Simulation summary

- CH3OH(ads) → CH3O(ads) + H(ads) on Ru(10-15) with 1.2 nm⁻² of preadsorbed 2,3-dimethylbutadiene, 1.69 nm² cell, dmbd: 2,3-dimethylbutadiene: RPBE//rev-vdW-DF2 (remark: any barrier to entering the layer is left out) energy of the transition state relative to the gas-phase reactant 0.32 eV
- *MoO2Br2 → *MoO2Br + *Br on Mo(110) predosed with boron to 23.2 atoms nm⁻², 1.12 nm² cell: optB88-vdW//rev-vdW-DF2 (remark: the same calculation in rev-vdW-DF2 missed its lab check on clean surfaces' barriers; the saddle has no imaginary mode on a rigid slab) energy of the transition state relative to the gas-phase reactant -1.94 eV, energy of the transition state less that on the clean surface, both relative to the gas 3.18 eV